Computed values

| Compound | observed | Functional | Remark | Result |
|---|---|---|---|---|
| MgS/In<sub>x</sub>Al<sub>1−x</sub>P (x = 0.75) heterojunction grown on Ge(110) | - | HSE06+SOC | this method failed a lab check: barrier for electrons | CBO (In<sub>0.75</sub>Al<sub>0.25</sub>P − MgS) -0.438 eV |
| TiB on GaSb(001) | - | DFT (r2SCAN) | - | γ<sub>int</sub> 1.43 J m⁻² |
| 2D heterostructure Mo<sub>x</sub>W<sub>1−x</sub>Te<sub>2</sub> (x = 0.75)/PtTe<sub>2</sub> | - | r²SCAN+rVV10 with HSE06 band edges | - | CBO (Mo<sub>0.75</sub>W<sub>0.25</sub>Te<sub>2</sub> − PtTe<sub>2</sub>) 0.171 eV |
| P-4m2 CdZnTe2(112) [zincblende (110)] on P63/mmc LiO(10-12) | - | r²SCAN+rVV10 with HSE06 band edges | - | VBO (CdZnTe<sub>2</sub> − LiO) 1.59 eV; CBO (CdZnTe<sub>2</sub> − LiO) -1.24 eV |
| 2D heterostructure WSe<sub>2</sub>/BiOI | - | HSE06 with r²SCAN's spin-orbit shift | - | theoretical energy gap of BiOI 2.015 eV; theoretical energy gap of WSe<sub>2</sub> 1.720 eV |
| AlAs/GaAs heterojunction grown on AlAs(110) | the interface of AlAs with GaAs: valence band offset 0.42 eV (GaAs's edge is the higher, (110) face, GaAs grown on AlAs, XPS); the interface of GaAs with AlAs: conduction band offset 0.29 eV (AlAs's edge is the higher, 300 K) | HSE06+SOC | - | CBO (GaAs − AlAs) -0.126 eV; VBO (AlAs − GaAs) -0.600 eV; theoretical energy gap of AlAs 1.992 eV; theoretical energy gap of GaAs 1.266 eV |
| TaIr3 on AlN(000-1) | - | DFT (r2SCAN) | - | γ<sub>int</sub> 2.69 J m⁻² |
| P4/mmm PdHg(111)/R3m Ga<sub>3</sub>PO<sub>7</sub>(11-20) | - | r²SCAN+rVV10 | this method failed a lab check: work of separation | work of interfacial separation 1.47 J m⁻² |
| ZrCo2 on Si(111) | - | r²SCAN with HSE06 band edges | this method failed its lab check | Φ<sub>Bn</sub> 0.33 eV; Φ<sub>Bp</sub> 0.79 eV |
| P6<sub>3</sub>/mmc Ti<sub>2</sub>AlC(0001)/P-4m2 AlInP<sub>2</sub>(112) [zincblende (110)] | - | r²SCAN+rVV10 | - | smallest cross-interface atomic separation 2.48 Å; interface dipole (ID) 0.35 eV |
| Fm-3m Al(111) on a P-3m1 SnSe<sub>2</sub>(0001) substrate | - | r²SCAN+rVV10 with HSE06 band edges | this method failed a lab check: a barrier's change between two metals on one substrate | Φ<sub>Bn</sub> 0.35 eV; Φ<sub>Bp</sub> 0.92 eV |
| SrSn<sub>x</sub>Ti<sub>1−x</sub>O<sub>3</sub> (x = 0.5)/AgTaO<sub>3</sub> heterojunction grown on PrScO<sub>3</sub>(001) | - | a dielectric-dependent hybrid+SOC | - | VBO (SrSn<sub>0.5</sub>Ti<sub>0.5</sub>O<sub>3</sub> − AgTaO<sub>3</sub>) -0.913 eV; theoretical energy gap of SrSn<sub>0.5</sub>Ti<sub>0.5</sub>O<sub>3</sub> 5.014 eV; theoretical energy gap of AgTaO<sub>3</sub> 3.173 eV |
| RuAl(110) coating on Ta<sub>2</sub>O<sub>5</sub>(100) | - | r²SCAN+rVV10 with HSE06 band edges | - | Φ<sub>Bn</sub> 0.99 eV |
| Pm-3m CoAl(100) on I-4 ZnAl2Te4(100) | - | r²SCAN+rVV10 | this method failed a lab check: work of separation | work of interfacial separation 2.71 J m⁻² |
| Ta(110) coating on BeO(11−20) | - | r²SCAN+rVV10 | - | interlayer distance at the interface 2.08 Å |
| P4/mmm CoPt(101)/P6/mmm NbB<sub>2</sub>(0001) | - | r²SCAN+rVV10 | - | work of interfacial separation 5.08 J m⁻²; smallest cross-interface atomic separation 2.43 Å; contact potential difference 0.45 eV |